According to transition-state theory on rev-vdW-DF2//r2SCAN+rVV10, the ligand transfer Cl* + HCOOH → HCOO* + HCl, which hands HCOO to a top Cu atom (originally bonded to 3 Cl) on CuCl(110) (1.60 nm² cell) (remark: r2SCAN+rVV10 missed its lab check on barriers; a lower path may exist; the whole slab distorted, so it may not be the real surface) has a log10 of the gas-surface reaction rate per open site in s⁻¹ at 1 Torr and 150 °C, gas phase as the initial state of -6.4, a log10 of the gas-surface reaction rate per open site in s⁻¹ at 1 Torr and 250 °C, gas phase as the initial state of -5.0, a log10 of the gas-surface reaction rate per open site in s⁻¹ at 1 Torr and 350 °C, gas phase as the initial state of -4.0, a log10 of the first-order rate constant in s⁻¹ for reaction of the adsorbed reactant at 150 °C of -0.7, a log10 of the first-order rate constant in s⁻¹ for reaction of the adsorbed reactant at 250 °C of 1.7 and a log10 of the first-order rate constant in s⁻¹ for reaction of the adsorbed reactant at 350 °C of 3.4.
At the transition-state theory on rev-vdW-DF2//r2SCAN+rVV10 level, the reaction GeH4(g) → GeH3* + H* (dissociative adsorption) at the two atoms of one dimer (bare As and bare As) on c(4×4)β reconstruction of clean GaAs(001) (the dimer is the middle one of its block, 1.28 nm² cell) (remark: r2SCAN+rVV10 missed its lab check on barriers) shows a common logarithm of the barrier-crossing frequency per free site, in s⁻¹, from the gas at 1 Torr and 400 °C of -7.2, a common logarithm of the barrier-crossing frequency per free site, in s⁻¹, from the gas at 1 Torr and 550 °C of -5.3, a common logarithm of the barrier-crossing frequency per free site, in s⁻¹, from the gas at 1 Torr and 700 °C of -3.9 and a log₁₀ of the first-order rate constant for reaction from the adsorbed state, in s⁻¹, at 400 °C of 0.5.
According to transition-state theory on rev-vdW-DF2//r2SCAN+rVV10, the etch step (*Ge)2(*GeH)Ge(SH) + H2O(g) → (*Ge)2Ge(OH)(SH) + *GeH2 (H2O breaking the Ge-Ge dimer bond) on Ge(100)-(2×1), with one SH and one H on each dimer, and every SH on the same side of the row (at a site where one Ge atom starts bonded to S at 2.26, Ge at 2.45, Ge at 2.46, Ge at 2.50 Å, 1.28 nm² cell) (remark: r2SCAN+rVV10 missed its lab check on barriers) has a log10 of the gas-surface reaction rate per open site in s⁻¹ at 1 Torr and 25 °C, gas phase as the initial state of -11.8, a log10 of the gas-surface reaction rate per open site in s⁻¹ at 1 Torr and 250 °C, gas phase as the initial state of -5.9, a log10 of the gas-surface reaction rate per open site in s⁻¹ at 1 Torr and 600 °C, gas phase as the initial state of -2.7, a log10 of the first-order rate constant in s⁻¹ for reaction of the adsorbed reactant at 25 °C of -7.1, a log10 of the first-order rate constant in s⁻¹ for reaction of the adsorbed reactant at 250 °C of 0.9 and a log10 of the first-order rate constant in s⁻¹ for reaction of the adsorbed reactant at 600 °C of 5.2.
According to transition-state theory on rev-vdW-DF2//r2SCAN+rVV10, the reaction O-H* + Si3H8 → O-SiH2(SiH3)* + SiH4 (first ligand exchange) on amorphous SiO2 with 4.1 OH per nm² (1.45 nm² cell) (remark: r2SCAN+rVV10 missed its lab check on barriers; one patch of a glass that a learned potential made) has a common logarithm of the reaction rate in s⁻¹ per open site under 1 Torr of reactant gas at 100 °C of -15.2, a common logarithm of the reaction rate in s⁻¹ per open site under 1 Torr of reactant gas at 200 °C of -12.0, a common logarithm of the reaction rate in s⁻¹ per open site under 1 Torr of reactant gas at 300 °C of -9.9, a common logarithm of the reaction rate in s⁻¹ per open site under 1 Torr of reactant gas at 400 °C of -8.5, a log10 of the first-order rate constant in s⁻¹ for barrier crossing from the adsorbed state at 100 °C of -11.2 and a log10 of the first-order rate constant in s⁻¹ for barrier crossing from the adsorbed state at 200 °C of -6.3.
At the transition-state theory on ωB97M-V//r2SCAN+rVV10 level, the reaction Al(CH3)3(g) + H* → Al(CH3)2* + CH4(g) (exchange with a surface group; the molecule's C atom bonds to the surface group's H atom, and the rest of the molecule stays on the surface) at a surface N atom on hydrogen-covered InN(000-1) (H on three top atoms in four, 1.30 nm² cell) (remark: not checked against measurements) shows a common logarithm of the barrier-crossing frequency per free site, in s⁻¹, from the gas at 1 Torr and 700 °C of 3.8, a log₁₀ of the first-order rate constant for reaction from the adsorbed state, in s⁻¹, at 400 °C of 1.3, a log₁₀ of the first-order rate constant for reaction from the adsorbed state, in s⁻¹, at 550 °C of 3.6 and a log₁₀ of the first-order rate constant for reaction from the adsorbed state, in s⁻¹, at 700 °C of 5.2.
At the transition-state theory on HSE06-D3(BJ)//r2SCAN+rVV10 level, the reaction NH2* + N2H4 → NHNH2* + NH3 (surface group's replacement) on amorphous Si2N2O with 1.7 NH2, 3.4 OH and 3.4 NH per nm² (1.18 nm² cell) (remark: not checked against measurements; its edge-sharing tetrahedra may be unusually reactive; one patch of a glass that a learned potential made) shows a common logarithm of the reaction rate in s⁻¹ per open site under 1 Torr of reactant gas at 100 °C of -7.3, a common logarithm of the reaction rate in s⁻¹ per open site under 1 Torr of reactant gas at 200 °C of -5.7, a common logarithm of the reaction rate in s⁻¹ per open site under 1 Torr of reactant gas at 300 °C of -4.6, a common logarithm of the reaction rate in s⁻¹ per open site under 1 Torr of reactant gas at 400 °C of -3.9, a log10 of the first-order rate constant in s⁻¹ for barrier crossing from the adsorbed state at 100 °C of -7.0 and a log10 of the first-order rate constant in s⁻¹ for barrier crossing from the adsorbed state at 200 °C of -3.0.
According to transition-state theory on RPBE//r2SCAN+rVV10, the etch step (*Ge)2(*GeH)SiH + HCl(g) → (*Ge)(*GeH)SiHCl + *GeH (HCl breaking the Si-Ge back bond) on dimerized Si0.5Ge0.5(100)-(2×1) with all dimer atoms singly capped by hydrogen (at the Si that starts bonded to H at 1.49, Ge at 2.38, Ge at 2.39 and Ge at 2.45 Å, whose 2.38 Å bond breaks, 1.22 nm² cell) (remark: r2SCAN+rVV10 missed its lab check on barriers; a lower path may exist; one random arrangement of the alloy) has a log10 of the elementary-step rate per free surface site in s⁻¹ from the gas at p = 1 Torr and T = 25 °C of -25.7, a log10 of the elementary-step rate per free surface site in s⁻¹ from the gas at p = 1 Torr and T = 250 °C of -13.2 and a log10 of the elementary-step rate per free surface site in s⁻¹ from the gas at p = 1 Torr and T = 600 °C of -6.5.
According to transition-state theory on rev-vdW-DF2//r2SCAN+rVV10, the etch step (*N)2(*NH)SiCl + H2O(g) → (*N)2(*NH)Si(OH) + HCl(g) (H2O replacing Cl) on β-Si3N4(0001) with surface group densities of 6.0 nm⁻² for NH2 and 6.0 nm⁻² for NH (1.50 nm² cell) (remark: r2SCAN+rVV10 missed its lab check on barriers; the saddle may be that of another motion) has a log10 of the elementary-step rate per free surface site in s⁻¹ from the gas at p = 1 Torr and T = 25 °C of -16.2, a log10 of the elementary-step rate per free surface site in s⁻¹ from the gas at p = 1 Torr and T = 250 °C of -7.7, a log10 of the elementary-step rate per free surface site in s⁻¹ from the gas at p = 1 Torr and T = 600 °C of -3.0, a base-10 logarithm of the first-order rate constant in s⁻¹ for reaction of the adsorbed reactant at 25 °C of -12.4, a base-10 logarithm of the first-order rate constant in s⁻¹ for reaction of the adsorbed reactant at 250 °C of -1.4 and a base-10 logarithm of the first-order rate constant in s⁻¹ for reaction of the adsorbed reactant at 600 °C of 4.4.
According to transition-state theory on ωB97M-V//r2SCAN+rVV10, the reaction PH3(g) → PH2* + H* (dissociative adsorption; PH2 goes to the In atom and H to the As atom) at two bonded surface atoms (bare In and bare As) on clean (110) face of InAs (1.57 nm² cell) (remark: r2SCAN+rVV10 missed its lab check on barriers) has a common logarithm of the barrier-crossing frequency per free site, in s⁻¹, from the gas at 1 Torr and 400 °C of -4.7, a common logarithm of the barrier-crossing frequency per free site, in s⁻¹, from the gas at 1 Torr and 550 °C of -3.3, a common logarithm of the barrier-crossing frequency per free site, in s⁻¹, from the gas at 1 Torr and 700 °C of -2.3, a log₁₀ of the first-order rate constant for reaction from the adsorbed state, in s⁻¹, at 400 °C of 0.3, a log₁₀ of the first-order rate constant for reaction from the adsorbed state, in s⁻¹, at 550 °C of 2.5 and a log₁₀ of the first-order rate constant for reaction from the adsorbed state, in s⁻¹, at 700 °C of 4.0.
At the transition-state theory on rev-vdW-DF2//r2SCAN+rVV10 level, the reaction Si-H* + ZrI4 → Si-ZrI3* + HI (ligand exchange on a hydrogen-ended surface) on (2×1) dimer reconstruction of silicon (100) bearing one chemisorbed hydrogen atom on each dimer atom (1.18 nm² cell) (remark: not checked against measurements) shows a common logarithm of the reaction rate in s⁻¹ per open site under 1 Torr of reactant gas at 100 °C of -13.5, a common logarithm of the reaction rate in s⁻¹ per open site under 1 Torr of reactant gas at 200 °C of -10.7, a common logarithm of the reaction rate in s⁻¹ per open site under 1 Torr of reactant gas at 300 °C of -8.9, a common logarithm of the reaction rate in s⁻¹ per open site under 1 Torr of reactant gas at 400 °C of -7.5, a log10 of the first-order rate constant in s⁻¹ for barrier crossing from the adsorbed state at 100 °C of -6.9 and a log10 of the first-order rate constant in s⁻¹ for barrier crossing from the adsorbed state at 200 °C of -2.8.
At the transition-state theory on rev-vdW-DF2//r2SCAN+rVV10 level, the ligand transfer F* + SiCl3(CH3) → Cl* + SiFCl2(CH3), which hands Cl to a top In atom (originally bonded to 3 O and 3 F) on fluorinated bixbyite In2O3(111) with 3.4 F/nm² (1.78 nm² cell) (remark: r2SCAN+rVV10 missed its lab check on barriers) shows a log10 of the gas-surface reaction rate per open site in s⁻¹ at 1 Torr and 150 °C, gas phase as the initial state of -6.6, a log10 of the gas-surface reaction rate per open site in s⁻¹ at 1 Torr and 250 °C, gas phase as the initial state of -5.3 and a log10 of the gas-surface reaction rate per open site in s⁻¹ at 1 Torr and 350 °C, gas phase as the initial state of -4.4.
At the transition-state theory on r2SCAN+rVV10 level, the ligand transfer F* + SiCl3(CH3) → Cl* + SiFCl2(CH3), which hands Cl to a top Zn atom (originally bonded to 5 F) on ZnF2 (110) surface (1.65 nm² cell) (remark: this method missed its lab check on barriers) shows a log10 of the gas-surface reaction rate per open site in s⁻¹ at 1 Torr and 150 °C, gas phase as the initial state of 2.2, a log10 of the gas-surface reaction rate per open site in s⁻¹ at 1 Torr and 250 °C, gas phase as the initial state of 1.9, a log10 of the gas-surface reaction rate per open site in s⁻¹ at 1 Torr and 350 °C, gas phase as the initial state of 1.6, a log10 of the first-order rate constant in s⁻¹ for reaction of the adsorbed reactant at 150 °C of 2.3, a log10 of the first-order rate constant in s⁻¹ for reaction of the adsorbed reactant at 250 °C of 4.1 and a log10 of the first-order rate constant in s⁻¹ for reaction of the adsorbed reactant at 350 °C of 5.4.
According to transition-state theory on ωB97M-V//r2SCAN+rVV10, the ligand transfer F* + B(OCH3)3 → OCH3* + BF(OCH3)2, which hands OCH3 to a top La atom (originally bonded to 9 F) on LaF3(0001) (1.33 nm² cell) (remark: r2SCAN+rVV10 missed its lab check on barriers; a higher saddle may lie on the way; a lower path may exist; the products lie above the transition state; the saddle covers only a later part of the step) has a log10 of the gas-surface reaction rate per open site in s⁻¹ at 1 Torr and 250 °C, gas phase as the initial state of -1.0, a log10 of the gas-surface reaction rate per open site in s⁻¹ at 1 Torr and 350 °C, gas phase as the initial state of -1.0, a log10 of the first-order rate constant in s⁻¹ for reaction of the adsorbed reactant at 150 °C of -1.5, a log10 of the first-order rate constant in s⁻¹ for reaction of the adsorbed reactant at 250 °C of 1.3 and a log10 of the first-order rate constant in s⁻¹ for reaction of the adsorbed reactant at 350 °C of 3.1.
At the transition-state theory on RPBE//r2SCAN+rVV10 level, the reaction AsH3(g) + H* → AsH2* + H2(g) (exchange with a surface group; the two bonds swap partners) at a surface Sn atom next to Ge on H-terminated Ge(001)-(2×1) (2.56 nm² cell) (remark: not checked against measurements) shows a common logarithm of the barrier-crossing frequency per free site, in s⁻¹, from the gas at 1 Torr and 300 °C of -10.1, a common logarithm of the barrier-crossing frequency per free site, in s⁻¹, from the gas at 1 Torr and 400 °C of -8.2 and a common logarithm of the barrier-crossing frequency per free site, in s⁻¹, from the gas at 1 Torr and 500 °C of -6.7.
According to transition-state theory on r2SCAN+rVV10, the etch step *PH + HF(g) → F (on 1 Ga) + *PH-H (HF splitting its H-F bond; once the site has reacted with 1 HF) on clean GaP(110) (1.25 nm² cell) (remark: not checked against measurements; a higher saddle may lie on the way) has a log10 of the gas-surface reaction rate per open site in s⁻¹ at 1 Torr and 600 °C, gas phase as the initial state of 1.8, a log10 of the first-order rate constant in s⁻¹ for reaction of the adsorbed reactant at 25 °C of -8.3, a log10 of the first-order rate constant in s⁻¹ for reaction of the adsorbed reactant at 250 °C of 0.9 and a log10 of the first-order rate constant in s⁻¹ for reaction of the adsorbed reactant at 600 °C of 5.9.
At the transition-state theory on RPBE//r2SCAN+rVV10 level, the reaction NH2(g) + H* → NH3(g) (abstraction by a radical) at a surface C atom on H-covered diamond(110) (1.07 nm² cell) (remark: r2SCAN+rVV10 missed its lab check on barriers) shows a common logarithm of the barrier-crossing frequency per free site, in s⁻¹, from the gas at 1 Torr and 700 °C of 2.7, a common logarithm of the barrier-crossing frequency per free site, in s⁻¹, from the gas at 1 Torr and 900 °C of 3.0 and a common logarithm of the barrier-crossing frequency per free site, in s⁻¹, from the gas at 1 Torr and 1100 °C of 3.2.
According to transition-state theory on rev-vdW-DF2//r2SCAN+rVV10, the reaction NH3 → NH2* + H* (dissociative adsorption) on bare Ni(111) surface (0.83 nm² cell) (remark: r2SCAN+rVV10 missed its lab check on barriers) has a common logarithm of the barrier-crossing frequency per free site, in s⁻¹, from the gas at 1 Torr and 200 °C of -0.1, a common logarithm of the barrier-crossing frequency per free site, in s⁻¹, from the gas at 1 Torr and 300 °C of 0.4, a common logarithm of the barrier-crossing frequency per free site, in s⁻¹, from the gas at 1 Torr and 400 °C of 0.8, a log₁₀ of the first-order rate constant for reaction from the adsorbed state, in s⁻¹, at 100 °C of -2.6, a log₁₀ of the first-order rate constant for reaction from the adsorbed state, in s⁻¹, at 200 °C of 0.6 and a log₁₀ of the first-order rate constant for reaction from the adsorbed state, in s⁻¹, at 300 °C of 2.6.
At the transition-state theory on HSE06-D3(BJ)//r2SCAN+rVV10 level, the etch step CH3Cl(g) → CH3 (on 1 O) + Cl (on 1 Al) (CH3Cl breaking its C-Cl bond) on bare (1-102) surface of α-Al2O3 (1.22 nm² cell) (remark: not checked against measurements) shows a log10 of the elementary-step rate per free surface site in s⁻¹ from the gas at p = 1 Torr and T = 250 °C of -7.7, a log10 of the elementary-step rate per free surface site in s⁻¹ from the gas at p = 1 Torr and T = 600 °C of -3.7, a base-10 logarithm of the first-order rate constant in s⁻¹ for reaction of the adsorbed reactant at 25 °C of -17.0, a base-10 logarithm of the first-order rate constant in s⁻¹ for reaction of the adsorbed reactant at 250 °C of -4.3 and a base-10 logarithm of the first-order rate constant in s⁻¹ for reaction of the adsorbed reactant at 600 °C of 2.4.
At the transition-state theory on HSE06-D3(BJ)//r2SCAN+rVV10 level, the reaction O-H* + InMe3 → O-InMe2* + CH4 (first ligand exchange) on hydroxylated (-111) surface of monoclinic HfO2, bearing 2.3 terminal and 2.3 bridging OH groups per square nanometre (1.31 nm² cell) (remark: r2SCAN+rVV10 missed its lab check on barriers) shows a common logarithm of the barrier-crossing frequency per free site, in s⁻¹, from the gas at 1 Torr and 400 °C of 4.1, a log₁₀ of the first-order rate constant for reaction from the adsorbed state, in s⁻¹, at 100 °C of 4.6, a log₁₀ of the first-order rate constant for reaction from the adsorbed state, in s⁻¹, at 200 °C of 6.4, a log₁₀ of the first-order rate constant for reaction from the adsorbed state, in s⁻¹, at 300 °C of 7.6 and a log₁₀ of the first-order rate constant for reaction from the adsorbed state, in s⁻¹, at 400 °C of 8.5.
According to transition-state theory on rev-vdW-DF2//r2SCAN+rVV10, the ligand transfer F* + SiHCl3 → Cl* + SiHFCl2, which hands Cl to a top Li atom (originally bonded to 5 F) on LiF (100) surface (1.18 nm² cell) (remark: r2SCAN+rVV10 missed its lab check on barriers; the saddle may be that of another motion) has a log10 of the gas-surface reaction rate per open site in s⁻¹ at 1 Torr and 150 °C, gas phase as the initial state of -6.5, a log10 of the gas-surface reaction rate per open site in s⁻¹ at 1 Torr and 250 °C, gas phase as the initial state of -5.1, a log10 of the gas-surface reaction rate per open site in s⁻¹ at 1 Torr and 350 °C, gas phase as the initial state of -4.1, a log10 of the first-order rate constant in s⁻¹ for reaction of the adsorbed reactant at 150 °C of 2.0, a log10 of the first-order rate constant in s⁻¹ for reaction of the adsorbed reactant at 250 °C of 3.9 and a log10 of the first-order rate constant in s⁻¹ for reaction of the adsorbed reactant at 350 °C of 5.2.
At the transition-state theory on RPBE//r2SCAN+rVV10 level, the etch step (*Si)3CH + HF(g) → (*Si)3CF + H2(g) (HF replacing H) on 4H-SiC(000-1):H (1 H per top C) (0.98 nm² cell) (remark: r2SCAN+rVV10 missed its lab check on barriers; on the hexagonally stacked one of this polytype's two terraces) shows a log10 of the elementary-step rate per free surface site in s⁻¹ from the gas at p = 1 Torr and T = 25 °C of -60.1, a log10 of the elementary-step rate per free surface site in s⁻¹ from the gas at p = 1 Torr and T = 250 °C of -32.6 and a log10 of the elementary-step rate per free surface site in s⁻¹ from the gas at p = 1 Torr and T = 600 °C of -17.7.
At the transition-state theory on r2SCAN+rVV10 level, the reaction W(CO)6 → W(CO)5* + CO* (dissociative adsorption) on bare Au(111) surface (1.16 nm² cell) (remark: this method missed its lab check on barriers; a barrierless path may exist) shows a common logarithm of the barrier-crossing frequency per free site, in s⁻¹, from the gas at 1 Torr and 100 °C of -2.1, a common logarithm of the barrier-crossing frequency per free site, in s⁻¹, from the gas at 1 Torr and 200 °C of -1.6, a common logarithm of the barrier-crossing frequency per free site, in s⁻¹, from the gas at 1 Torr and 300 °C of -1.2, a common logarithm of the barrier-crossing frequency per free site, in s⁻¹, from the gas at 1 Torr and 400 °C of -1.0, a log₁₀ of the first-order rate constant for reaction from the adsorbed state, in s⁻¹, at 100 °C of 3.6 and a log₁₀ of the first-order rate constant for reaction from the adsorbed state, in s⁻¹, at 200 °C of 5.3.
At the transition-state theory on r2SCAN+rVV10 level, the etch step *Ga + *OH + HBr(g) → *Ga-Br + H2O(g) (HBr turning OH into H2O; once the site has reacted with 1 HBr) on adsorbate-free β-Ga2O3(010) (1.37 nm² cell) (remark: not checked against measurements; a barrierless path may exist; the barrier may be largely the molecule's release from another site; the surface is metastable, as it has a lower form) shows a log10 of the elementary-step rate per free surface site in s⁻¹ from the gas at p = 1 Torr and T = 250 °C of 4.2, a log10 of the elementary-step rate per free surface site in s⁻¹ from the gas at p = 1 Torr and T = 600 °C of 3.6, a base-10 logarithm of the first-order rate constant in s⁻¹ for reaction of the adsorbed reactant at 25 °C of 4.5, a base-10 logarithm of the first-order rate constant in s⁻¹ for reaction of the adsorbed reactant at 250 °C of 7.8 and a base-10 logarithm of the first-order rate constant in s⁻¹ for reaction of the adsorbed reactant at 600 °C of 9.6.